Computed values

| Crystal | Case | Theory | Remark | Result |
|---|---|---|---|---|
| amorphous HfO2 with 6.7 OH per nm² | reaction MoCp2H2 → MoH(C5H5)2* + H* (MoCp2H2 = bis(cyclopentadienyl)dihydridomolybdenum), 1.19 nm² cell | HSE06-D3(BJ)//r²SCAN+rVV10 | r2SCAN+rVV10 missed its lab check on barriers; from a constrained structure, not a true saddle; one patch of a glass that a learned potential made | E_a from the adsorbed state 2.68 eV; E_TS relative to the separated reactants 1.07 eV |
| clean TiN (100) facet | reaction [C6H5N]H* + Mn(iPr-amd)2 → [C6H5N]Mn(iPr-amd)* + HiPr-amd (Mn(iPr-amd)2 = bis(N,N'-diisopropylacetamidinato)manganese) at a full inhibitor layer of aniline (bound by aniline → C6H6N* + ½ H2; 4.5 per nm²), less one molecule per cell,, cell footprint 1.78 nm² | rev-vdW-DF2//r²SCAN+rVV10 | not checked against measurements | ΔE_rxn (separated reactants → adsorbed products) 2.12 eV |
| amorphous Al2O3 with 7.2 OH per nm² | reaction [C6H5N]H* + InCp → [C6H5N]In* + CpH (InCp = (cyclopentadienyl)indium) at a full inhibitor layer of aniline (bound by aniline + OH* → C6H6N* + H2O; 4.5 per nm²), 1.11 nm² cell, gas at 10 Pa | transition-state theory on optB88-vdW//r²SCAN+rVV10 | not checked against measurements; from a constrained structure, not a true saddle; one patch of a glass that a learned potential made; the final products' energy is unknown; the slab has a lower form; with estimated vibrations | log10 of the site-normalised net rate (s⁻¹) at 150 °C, parallel reactions not considered -40.2; log10 of the site-normalised net rate (s⁻¹) at 250 °C, parallel reactions not considered -32.5; log10 of the site-normalised net rate (s⁻¹) at 350 °C, parallel reactions not considered -27.2 |
| clean W(110) surface | reaction HfCl4 → HfCl3* + Cl* at a full inhibitor layer of FC6H4NH2 (bound by FC6H4NH2 → C6H5NF* + ½ H2; 2.7 per nm²), less one molecule per cell,, 1.48 nm² supercell, gas pressure 10 Pa | transition-state theory on optB88-vdW//r²SCAN+rVV10 | not checked against measurements; from a constrained structure, not a true saddle; with estimated vibrations | log10 of the site-normalised net rate (s⁻¹) at 150 °C, parallel reactions not considered 4.2; log10 of the site-normalised net rate (s⁻¹) at 250 °C, parallel reactions not considered 4.1; log10 of the site-normalised net rate (s⁻¹) at 350 °C, parallel reactions not considered 4.1 |
| β-Si3N4(0001) with 6.0 OH and 6.0 NH per nm², carrying the product of O-H* + Ru(PhEt)(Et-chd) → O-Ru(PhEt)(Et-chd·H)* | reaction Ru(PhEt)(Et-chd·H)* + H2 → RuH(PhEt)(Et-chd·H)* + H* (with that H on an atom that held the fragment), cell footprint 1.50 nm² | rev-vdW-DF2//r²SCAN+rVV10 | not checked against measurements; a lower path may exist; the slab has a lower form | E_a from the adsorbed state 0.83 eV; E_TS relative to the separated reactants 0.74 eV |
| bare Ru(0001) | reaction AlH3(NMe3) → AlH2(NMe3)* + H* (AlH3(NMe3) = trihydrido(trimethylamine)aluminium) at a full inhibitor layer of butanethiol (bound by BuSH → C4H9S* + ½ H2; 5.7 per nm²), less one molecule per cell,, 1.57 nm² cell | optB88-vdW//r²SCAN+rVV10 | not checked against measurements; other bonds change too | ΔE_rxn (separated reactants → adsorbed products) -1.64 eV |
| clean Mo(110) surface | dimethylbis(methylcyclopentadienyl)hafnium adsorbed, cell footprint 1.12 nm² | transition-state theory on optB88-vdW//r²SCAN+rVV10 | not checked against measurements; the adsorbed molecule has a nearly broken bond | Arrhenius activation energy E_a,des for desorption of the intact molecule, T = 250 °C 2.02 eV; log10 k_des (k_des in s⁻¹) for desorption of the intact molecule at 150 °C -4.1; log10 k_des (k_des in s⁻¹) for desorption of the intact molecule at 250 °C 0.5; log10 k_des (k_des in s⁻¹) for desorption of the intact molecule at 350 °C 3.6; log10 k_des (k_des in s⁻¹) for desorption of the intact molecule at 450 °C 5.8 |
| dehydrated a-SiO2 (1.4 free OH nm⁻², strained and exposed Si) | reaction [C6H5N]H* + Ru(EtCp)2 → [C6H5N]Ru(EtCp)* + EtCpH (Ru(EtCp)2 = bis(ethylcyclopentadienyl)ruthenium) at a full inhibitor layer of aniline (bound by aniline → C6H6N* + H*; 1.4 per nm²), less one molecule per cell,, cell footprint 1.45 nm² | HSE06-D3(BJ)//r²SCAN+rVV10 | not checked against measurements; crowded by its periodic images; one patch of a glass that a learned potential made; the slab has a lower form | E_a from the adsorbed state 3.18 eV |
| clean Cu(111) surface | reaction [C5H7O2]* + Ru(PhEt)(Et-chd) → [C5H7O2]Ru(PhEt)* + Et-chd (Ru(PhEt)(Et-chd) = (1-ethyl-1,4-cyclohexadiene)(ethylbenzene)ruthenium) at a full inhibitor layer of acetylacetone (enol) (bound by Hacac → C5H7O2* + ½ H2; 2.7 per nm²), 1.48 nm² supercell, gas pressure 10 Pa | transition-state theory on r²SCAN+rVV10 | not checked against measurements; from a constrained structure, not a true saddle; the true top may be higher; with estimated vibrations | log10 of the site-normalised net rate (s⁻¹) at 150 °C, parallel reactions not considered -13.4; log10 of the site-normalised net rate (s⁻¹) at 250 °C, parallel reactions not considered -10.7; log10 of the site-normalised net rate (s⁻¹) at 350 °C, parallel reactions not considered -8.9 |
| (2×1)-reconstructed Si0.5Ge0.5(100) with each dimer atom capped by one H | reaction Ge-H* + MoO2Cl2 → Ge-MoO2Cl* + HCl, cell footprint 1.22 nm² | optB88-vdW//r²SCAN+rVV10 | not checked against measurements; one random arrangement of the alloy | ΔE_rxn (separated reactants → adsorbed products) -0.02 eV; ΔE_r for non-interacting reactants going to non-interacting products 0.32 eV; gaseous product desorption energy 0.34 eV |